{"formula": "TiAu8", "sg": "I4/mmm, No. 139", "xc": "MACE-MPA-0 (machine-learned potential)", "volume per atom [Å³/atom]": 18}
{"formula": "SmIn2O4Cl", "sg": "P4/mmm", "xc": "PBEsol", "density [g/cc]": 6.435, "mean nearest-neighbor separation [Å]": 2.300, "cell parameter a [Å]": 3.855, "lattice parameter c [Å]": 8.327, "mean distance between the indium site and the 4 closest atoms [Å]": 2.118}
{"formula": "PtSiGe", "sg": "Imma, No. 74", "xc": "MACE-MPA-0 (machine-learned potential)", "isotropic shear modulus μ (Hill approximation) [GPa]": 31.01, "polycrystalline Young's modulus (Hill) [GPa]": 86.58, "highest Gamma-point phonon wavenumber of the calculated cell [cm⁻¹]": 311.8, "ΔE vs. P4/nmm order [meV per atom]": 38.40, "ν_H": 0.396, "polycrystalline P-wave velocity [km s⁻¹]": 4.400}
{"formula": "Pb3SnSe4", "sg": "C2/m, No. 12", "xc": "PBEsol", "volume per atom [Å³/atom]": 28}
{"formula": "SrLaPSe", "sg": "R3m, No. 160", "xc": "r²SCAN", "harmonic average of the effective mass of holes over crystal directions [m₀]": 0.702}
{"formula": "stibnite antimony trisulfide", "case": "+1.5% uniaxial strain along [001]", "xc": "r2SCAN+D3(BJ)", "harmonic average of the effective mass of holes over crystal directions [m₀]": 0.591, "E(ε) − E(0) [meV per atom]": 0.533, "axial stress under uniaxial loading (tensile positive) [GPa]": 0.502}
{"formula": "ordered GaTe0.5Se0.5", "sg": "P-6m2, No. 187", "case": "P-6m2 order with 0% unlike pairs", "xc": "r2SCAN+D3(BJ)", "E_rel (reference: P-6m2 ordering, 33% unlike pairs) [meV per atom]": 0.392}
{"formula": "NaLi3ZrSe2S2", "sg": "Cmm2, No. 35", "xc": "r2SCAN0+SOC", "calculated band-gap energy [eV]": 4.7}
{"formula": "Ba2Cu4Sn3Bi", "sg": "P-4m2", "case": "on the lattice of Ba2Pd4Sn3Bi", "xc": "HISS", "calculated band-gap energy [eV]": 0.0}
{"formula": "SrLaZn2Si2", "sg": "C2/m, No. 12", "xc": "PET-OMat-S (machine-learned potential)", "volume per atom [Å³/atom]": 23}
{"formula": "ZrIrCo4", "sg": "F-43m, No. 216", "case": "+1% uniaxial strain along [001]", "xc": "PET-OMat-S (machine-learned potential)", "E(ε) − E(0) [meV per atom]": 0.797, "axial stress under uniaxial loading (tensile positive) [GPa]": 1.933}
{"formula": "Ag2HgGeO4", "sg": "Ama2, No. 40", "xc": "M05", "calculated band-gap energy [eV]": 1.3}
{"formula": "VGa2", "sg": "Fddd, No. 70", "xc": "r²SCAN", "density [g/cc]": 6.213, "mean nearest-neighbor separation [Å]": 2.600, "cell parameter a [Å]": 5.137, "b lattice parameter [Å]": 8.961, "lattice parameter c [Å]": 17.68, "mean distance between the gallium site and the 15 closest atoms [Å]": 3.121}
{"formula": "Pt5NiAs", "sg": "P4/mmm", "xc": "PBEsol+DMFT", "long-time d-shell moment in the paramagnet (maximum over sites) [μ_B]": 0.627, "largest instantaneous d-shell magnetic moment [μ_B]": 1.075, "QP mass enhancement": 1.514}
{"formula": "Cd2Zn2Hg2S3Se3", "sg": "P1", "case": "P1 order with 75% unlike pairs", "xc": "vdW-DF-cx", "remark": "doubtful: it includes the strain energy of another functional's geometry", "ΔE vs. Cm order [meV per atom]": -10.38}
{"formula": "Zr5Ni4Al", "sg": "P4/m, No. 83", "xc": "MACE-MPA-0 (machine-learned potential)", "bulk modulus B_0 [GPa]": 118}
{"formula": "SrCaFeGeO6", "sg": "F-43m, No. 216", "case": "on the lattice of SrCaFeSnO6", "xc": "PBEsol", "density of electronic states g(E) within roughly 0.2 eV on either side of the Fermi level [states/eV per atom]": 0.192, "spin polarization near the Fermi level [%]": 74.44, "maximum local spin moment [μ_B]": 3.193}
{"formula": "Cd3ZnS3Te", "sg": "P3m1, No. 156", "case": "-2% uniaxial strain along [11-20]", "xc": "HSE06", "calculated minimum direct energy gap [eV]": 0.510}
{"formula": "YAgSe2", "sg": "C2/m, No. 12", "case": "on the lattice of YAgS2", "xc": "PBEsol", "conduction-band effective mass [m₀]": 0.72}
{"formula": "UFe4Si4", "sg": "I4/m", "xc": "HSE06", "remark": "not the ground state", "density of electronic states g(E) within roughly 0.2 eV on either side of the Fermi level [states/eV per atom]": 0.240, "spin polarization near the Fermi level [%]": -19.47, "maximum local spin moment [μ_B]": 1.978}
{"formula": "Sb2Se2Te", "sg": "R-3m, No. 166", "case": "+1% uniaxial strain along [11-20]", "xc": "HSE06+D3", "calculated minimum direct energy gap [eV]": 0.858, "E(ε) − E(0) [meV per atom]": 0.551, "axial stress under uniaxial loading (tensile positive) [GPa]": 0.623}
{"formula": "CrCo7", "sg": "P4/mmm, No. 123", "case": "-1.5% biaxial strain in the (001) plane", "xc": "MACE-MPA-0 (machine-learned potential)", "volume per atom [Å³/atom]": 11}
{"formula": "GaNbF8", "sg": "Cmmm, No. 65", "xc": "rev-vdW-DF2", "strong-absorption edge at α = 10 × 10⁴ cm⁻¹ [eV]": 5.415, "reflectance at 589 nm [%]": 7.219, "refractive index at a wavelength of 589 nm": 1.735, "extinction coefficient κ (λ = 589 nm)": 0.000, "refractive index at a wavelength of 193 nm": 1.544, "extinction coefficient κ (λ = 193 nm)": 1.108}
{"formula": "LiAlSe2 (lithium aluminum selenide)", "sg": "I-42d, No. 122", "case": "-2.4% uniaxial strain along [100], other dimensions held", "xc": "TASK", "harmonic average of the effective mass of holes over crystal directions [m₀]": 0.682}